Calculated properties

compound & space group & case & method & remark & result \\
\hline
Ge$_4$SeS$_3$ & P$\bar{1}$, #2 & B-for-Ge substitution, an ordered alloy, on the 2i site with 2 S + 1 Se neighbours at a mean 2.47 Å & r²SCAN+rVV10 with HSE06 band edges & a lower state may be missing; this method missed its lab check & ε(+1/-1) − E$_v$ 1.06 eV; E$_c$ − ε(+1/-1) 0.56 eV \\
Dy2O3 & Ia-3 & interstitial Pt & HSE06 & a lower state may be missing; spin-orbit coupling matters here, and is left out; less sure for a partly filled d or f shell; a charge may not be stable; the host's gap may be too narrow; this method missed its lab check & ε(+4/+3) − E$_v$ 1.42 eV; E$_c$ − ε(+4/+3) 4.04 eV; ε(+3/+2) − E$_v$ 1.44 eV; E$_c$ − ε(+3/+2) 4.03 eV \\
4H-SiC & P63mc & S on C's site next to a vacancy of C, on the hexagonal site of C and the hexagonal site of C, net spin 1 μB at charge +1 and 0 μB at charge 0 & r2SCAN & this method missed its lab check & ε(+1/0) − E$_v$ 1.29 eV; donor ionization energy (+1/0) 1.32 eV \\
rock salt lead monoselenide & - & interstitial Ru atom & r²SCAN+rVV10 with HSE06 band edges & a lower state may be missing; spin-orbit coupling matters here, and is left out; less sure for a partly filled d or f shell; a charge may not be stable; this method missed its lab check & ε(+3/+2) − E$_v$ 0.08 eV; E$_c$ − ε(+3/+2) 0.64 eV; ε(+2/+1) − E$_v$ 0.20 eV; E$_c$ − ε(+2/+1) 0.52 eV \\
Zn$_7$MgSe$_8$ & F$\bar{4}$3m, #216 & Co-for-Mg substitution, an ordered alloy & r²SCAN with HSE06 band edges & not converged with the cell's size; a charge may not be stable; less sure for a partly filled d or f shell; the host's gap may be too narrow; this method missed its lab check & ε(+1/0) − E$_v$ 0.11 eV; donor ionization energy (+1/0) 2.38 eV \\
disilicon dinitride oxide (Si$_2$N$_2$O) & Cmc2$_1$, #36 & pair made of a N-site vacancy and a B-for-Si substitution, in its lowest form at each charge & r2SCAN & the pair may not be bound; its two charges lie on unlike sites or axes; not checked against measurements & ε(0/-2) − E$_v$ 4.62 eV; pressure coefficient of the (0/-2) charge transition level with respect to the valence band edge 50 meV/GPa; pressure coefficient of E$_C$ − ε(0/-2) 17 meV/GPa \\
HfZrO4 & P-1 & Be on Zr's site, an ordered alloy & G0W0@r²SCAN + r²SCAN relaxation energies & the host's gap may be too narrow; the carriers probably lie mostly on the host's atoms; not converged with the cell's size; not checked against measurements & ε(+2/+1) − E$_v$ 1.09 eV \\
Al$_3$InP$_4$ & P$\bar{4}$3m, #215 & Mg-for-Al substitution, an ordered alloy & HSE06 + a hydrogenic model with r²SCAN's band mass & not converged with the cell's size; the host's gap may be too narrow; not checked against measurements & acceptor ionization energy (0/-1) 0.14 eV; E$_c$ − ε(0/-1) 2.26 eV \\
carbon (C) & Fd$\bar{3}$m, #227 & pair made of an interstitial H atom and interstitial C, net spin 1 μB at charge 0 and 0 μB at charge -1 & HISS & this method missed its lab check & acceptor ionization energy (0/-1) 4.81 eV; E$_c$ − ε(0/-1) 1.21 eV \\
diamond cubic elemental silicon & Fd$\bar{3}$m, #227 & pair made of substitutional Pt and substitutional C, net spin 0 μB at charge 0 and 1 μB at charge -1 & HSE06 & - & acceptor ionization energy (0/-1) 0.94 eV; E$_c$ − ε(0/-1) 0.20 eV \\
cubic yttrium sesquioxide & - & Sb-for-Y substitution, on the Y site with 6 O neighbours at a mean 2.28 Å, net spin 0 μB at charge +2 and 1 μB at charge +1 & DD-r²SCAN & one charge is never the lowest (negative U) & ε(+2/+1) − E$_v$ 4.54 eV; E$_c$ − ε(+2/+1) 2.27 eV \\
cubic boron monoarsenide & F$\bar{4}$3m, #216 & pair made of a B-site vacancy and an As-on-B antisite, in its lowest form at each charge & DD-r²SCAN & the spin is unsure; not checked against measurements & ε(+1/0) − E$_v$ 0.31 eV; pressure coefficient of the (+1/0) charge transition level with respect to the valence band edge -9 meV/GPa; pressure coefficient of E$_C$ − ε(+1/0) 2 meV/GPa \\
3C-gallium monophosphide & - & Ir-for-Ga substitution, in its lowest form at each charge & HSE06 & the spin is unsure; not checked against measurements & acceptor ionization energy (0/-1) 1.12 eV; pressure coefficient of the (0/-1) charge transition level with respect to the valence band edge 14 meV/GPa; pressure coefficient of E$_C$ − ε(0/-1) -34 meV/GPa \\
bixbyite In2O3 & Ia-3 & Ga on In's site next to N on O's site, in its lowest form at each charge & DD-r²SCAN & its two charges lie on unlike sites or axes; not checked against measurements & ε(+1/0) − E$_v$ 2.15 eV; pressure coefficient of the (+1/0) charge transition level with respect to the valence band edge -7 meV/GPa; pressure coefficient of E$_C$ − ε(+1/0) 43 meV/GPa \\
zircon-type hafnium(IV) silicate & - & K-for-Si substitution & r²SCAN with HSE06 band edges + a polaron self-interaction correction & a charge may not be stable; the host's gap may be too narrow; the carriers probably lie mostly on the host's atoms & ε(-2/-3) − E$_v$ 3.46 eV; E$_c$ − ε(-2/-3) 3.78 eV \\
Cl adsorbed on free-standing single-layer SnO & - & - & r²SCAN+rVV10 with spin–orbit coupling & one charge is never the lowest in HSE06 (negative U); such values missed their lab check & ε(+1/0) − E$_v$ 1.41 eV; donor ionization energy (+1/0) 2.00 eV; (+1/0) transition level referenced to vacuum -4.45 eV; acceptor ionization energy (0/-1) 1.08 eV; E$_c$ − ε(0/-1) 2.33 eV; (0/-1) transition level referenced to vacuum -4.78 eV \\
As2Se3 & C2/m & Ba on As's site, on the 4i site with 6 Se neighbours at a mean 2.68 Å & DD-RSH-CAM & this method missed its lab check & ε(+1/-1) − E$_v$ 0.28 eV; E$_c$ − ε(+1/-1) 0.66 eV \\
zircon-type ZrSiO$_4$ & - & interstitial Ni atom & G0W0@r²SCAN + r²SCAN relaxation energies & a lower state may be missing; less sure for a partly filled d or f shell; the carriers may be the host's own; a charge may not be stable; the host's gap may be too narrow; not converged with the cell's size; not checked against measurements & ε(0/-2) − E$_v$ 6.26 eV \\
Y interstitial in hydrogenated amorphous silicon (a-Si:H, 10 at.% H) & - & mean over cells' lowest sites & PBEsol on r²SCAN geometries & not checked against measurements; a learned potential made the glass; charge or spin leaves the guest in some cells; this method may prefer other sites; inside a band & ε(+3/+2) − E$_v$ -0.07 eV \\
monoclinic ZrO2 & P21/c & interstitial N, net spin 0 μB at charge +1 and 1 μB at charge 0, in a metastable form at charge +1 & r2SCAN & one charge is never the lowest (negative U); this method missed its lab check & ε(+1/0) − E$_v$ 1.58 eV; donor ionization energy (+1/0) 2.58 eV \\
wurtzite GaN & P63mc & In on Ga's site next to a vacancy of Ga, net spin 1 μB at charge -2 and 0 μB at charge -3 & HISS & this method missed its lab check & ε(-2/-3) − E$_v$ 2.68 eV; E$_c$ − ε(-2/-3) 1.38 eV \\
luzonite Ga3AlAs4 & P-43m & Ca on Al's site, an ordered alloy & DD-RSH-CAM & not converged with the cell's size; this method missed its lab check & acceptor ionization energy (0/-1) 0.27 eV; E$_c$ − ε(0/-1) 1.62 eV \\
rutile germanium(IV) oxide & P4$_2$/mnm, #136 & interstitial N atom & HSE06 & a lower state may be missing; the host's gap may be too narrow; this method missed its lab check & ε(+3/+1) − E$_v$ 1.68 eV; E$_c$ − ε(+3/+1) 2.09 eV \\
α-quartz silicon(IV) oxide & P3$_2$21, #154 & pair made of an interstitial H atom and a S-for-O substitution, net spin 1 μB at charge 0 and 0 μB at charge -1, in a metastable form at charge 0 & r2SCAN & one charge is never the lowest (negative U); this method missed its lab check & acceptor ionization energy (0/-1) 3.21 eV; E$_c$ − ε(0/-1) 3.40 eV \\
Ge4Se3S & P-1 & Ru on Ge's site, an ordered alloy, on the 2i site with 1 S + 2 Se neighbours at a mean 2.53 Å & HSE06 & less sure for a partly filled d or f shell; a charge may not be stable & acceptor ionization energy (0/-1) 1.11 eV; E$_c$ − ε(0/-1) 0.36 eV; ε(-1/-2) − E$_v$ 1.25 eV; E$_c$ − ε(-1/-2) 0.22 eV \\
β-gallium sesquioxide & C2/m, #12 & pair made of an O-site vacancy and a Hf-for-Ga substitution, on the Ga site with 6 O neighbours at a mean 2.00 Å and the O site with 3 Ga neighbours at a mean 1.87 Å, net spin 1 μB at charge +2 and 0 μB at charge +1, in a metastable form at charge +2 & r2SCAN & one charge is never the lowest (negative U); the pair isn't bound at some charges; this method missed its lab check & ε(+2/+1) − E$_v$ 0.67 eV; E$_c$ − ε(+2/+1) 2.35 eV \\
A-type lanthanum sesquioxide & - & N-for-O substitution, net spin 1 μB at charge 0 and 0 μB at charge -1 & HSE06 & - & acceptor ionization energy (0/-1) 2.30 eV; E$_c$ − ε(0/-1) 2.94 eV \\
one additional Al atom in an sp²-bonded amorphous BN network & - & mean over cells' lowest sites & DD-PBE0 on r²SCAN geometries & not checked against measurements; the glass is a bond-switching model; charge or spin leaves the guest in some cells; an electronic state is unsure; a charge between them is left out, as it didn't stay on the guest & ε(+3/+1) − E$_v$ 0.26 eV \\
CH_Se substitutional complex in monolayer 1T-ZrSe$_2$ without substrate & - & - & r²SCAN+rVV10 & depends on the cell's size; one charge is never the lowest in HSE06 (negative U); such values missed their lab check & ε(+1/0) − E$_v$ -0.20 eV; donor ionization energy (+1/0) 1.04 eV; (+1/0) transition level referenced to vacuum -6.19 eV \\
lead zirconate titanate 50/50 (Pb$_2$ZrTiO$_6$) & R3m, #160 & Ni-for-Zr substitution & HSE06 & not converged with the cell's size; less sure for a partly filled d or f shell; a charge may not be stable; the carriers may be the host's own; the host's gap is unsure; this method missed its lab check & ε(-3/-4) − E$_v$ 3.84 eV; E$_c$ − ε(-3/-4) 0.08 eV \\
interstitially incorporated Rh in amorphous MgSiO$_3$ & - & mean over cells' lowest sites & r2SCAN & not checked against measurements; a learned potential made the glass & ε(+3/+2) − E$_v$ 0.86 eV; ε(+2/+1) − E$_v$ 1.06 eV; ε(+1/0) − E$_v$ 2.76 eV; acceptor ionization energy (0/-1) 2.83 eV \\
Co substituting for W next to O substituting for Se in free-standing single-layer 2H-WSe$_2$ & - & - & r²SCAN+rVV10 with spin–orbit coupling & such values missed their lab check & ε(+1/0) − E$_v$ -0.05 eV; donor ionization energy (+1/0) 1.46 eV; (+1/0) transition level referenced to vacuum -5.13 eV; acceptor ionization energy (0/-1) 0.93 eV; E$_c$ − ε(0/-1) 0.48 eV; (0/-1) transition level referenced to vacuum -4.16 eV \\